Calculated properties

formula, symmetry, system, theory, remark, calculated bandgap [eV], expt.
ZnSc2SiO6, P-6m2, -, HSE06, -, 1.97, -
PbAgAs, P4_2/mmc, -, r²SCAN+SOC, -, 0.00, -
Pb2SnS3, Immm, "+4.5% biaxial strain in the (001) plane, other dimensions held", HSE06, -, 0.44, -
Zn2AsI, P-6m2, at 0.5 GPa, revPBE, -, 0.00, -
NbHf2IrO8, Cmm2, -, HSE06, -, 1.82, -
TiSi3C4, P3m1, -, r2SCAN, -, 1.04, -
SnGeC3, Cm, -, vdW-DF-cx, -, 0.00, -
SiGe, Pmna, +3% shear strain between [100] and [010], PBEsol, "doubtful: the k-points may have missed a band edge, or a crossing of bands", 0.30, "Si0.5Ge0.5 (alloy, amorphous): optical gap = 1.43 eV (film, hydrogenated a-Si,Ge:H, about 50 at.% Ge, magnetron sputtered, Tauc plot)"